Computed values

The Sb_Ge defect in hexagonal Y5Ge3 (P6_3/mcm) (1 in 12) was studied in DFT-HSE06, where its density of states within about 0.4 eV of the Fermi energy equals 0.439 states/eV per atom.
Within DFT-HSE06, tetragonal YNb2Al4 (I4/mmm) (remark: doubtful: the average over energy may be far from the value at the Fermi level itself, and can even change the other way) is found to have a density of states within about 0.4 eV of the Fermi energy of 0.411 states/eV per atom.
A neutral Ga vacancy (site 2 of 2) in Mg3Ga (R-3m) (32-atom cell) was studied in DFT-r2SCAN, where its density of states within about 0.4 eV of the Fermi energy equals 0.350 states/eV per atom.
Within DFT-r2SCAN, tetragonal Nb2VW (P4/mmm) (remark: not the ground state; doubtful) is found to have a density of states within about 0.4 eV of the Fermi energy of 1.209 states/eV per atom.
The Sn_P defect (next to 3 Al and 1 Ga) in monoclinic Ga5Al3N6P2 (Cm) (1 in 4) was studied in r2SCAN+D3(BJ)-ATM, where its density of states within about 0.4 eV of the Fermi energy equals 0.039 states/eV per atom.
Within DFT-r2SCAN, Sr2NiCuSb2 (P-6m2) (remark: doubtful) is found to have a density of states within about 0.4 eV of the Fermi energy of 0.423 states/eV per atom.
Within vdW-DF, the V_Cu (q = 0) defect in tetragonal AgCu2Cl4 (P-42m) (28-atom cell) is found to have a density of states within about 0.4 eV of the Fermi energy of 1.306 states/eV per atom.
hexagonal Y6RhIn2 (P-62m) was studied in DFT-r2SCAN, where its density of states within about 0.4 eV of the Fermi energy equals 1.239 states/eV per atom.
Within optB86b-vdW, the Li_Ag defect (site 1 of 2) in tetragonal Ag2GaSnSe4 (I-4) (1 in 10) is found to have a density of states within about 0.4 eV of the Fermi energy of 0.282 states/eV per atom.
BaFeRhP2 (I-4m2) was studied in DFT-HSE06, where its density of states within about 0.4 eV of the Fermi energy equals 0.294 states/eV per atom.
Within SOGGA, a neutral Ge vacancy (next to 1 C) in Sn2Ge3C (Cm) (30-atom cell) (remark: doubtful: the average over energy may be far from the value at the Fermi level itself, and can even change the other way) is found to have a density of states within about 0.4 eV of the Fermi energy of 0.240 states/eV per atom.
Within DFT-r2SCAN, the Cl_Te defect in trigonal La6IrTe2 (P31m) (1 in 6) is found to have a density of states within about 0.4 eV of the Fermi energy of 0.962 states/eV per atom.